First-principles data

Crystal; Case; Theory; Remark; Shortest bond from adsorbate O to surface Si [Å]
acetylacetone (enol) adsorbed on bare NiSi(010), in the setting Pnma, whose b is the shortest axis; molecular adsorption, coverage 0.89 nm⁻²; vdW-DF2; "the thin slab distorts; the surface is metastable, as it has a lower form"; 1.81